{"formula": "trigonal Ti₆In₂O(101̄0) surface", "sg": "P3̄m1, trigonal", "case": "10.2-Å-thick slab", "xc": "hybrid DFT (HSE06)", "theoretical VBM–CBM gap [eV]": 0.00}
{"formula": "BaAu3Ge", "case": "(100) film, about 12 Å thick (on the ordered crystal's own axes)", "xc": "hybrid DFT (HSE06)", "theoretical VBM–CBM gap [eV]": 0.00}
{"formula": "monoclinic ordered In₀.₂Ga₀.₈As(010) surface", "sg": "Cm, monoclinic", "case": "8.1-Å-thick slab", "xc": "HSE12s", "theoretical VBM–CBM gap [eV]": 1.70, "experiment": "In0.2Ga0.8As (alloy, F-43m): band gap = 1.13 eV (film, 300 K, direct, epitaxial single crystal on (100) GaAs, n = 1e17 to 1e18 cm-3, electroreflectance)"}
{"formula": "Co3Ni2Si5", "sg": "P4/mmm", "case": "(110) surface, 3.9 Å film", "xc": "hybrid DFT (HSE06)", "theoretical VBM–CBM gap [eV]": 0.00}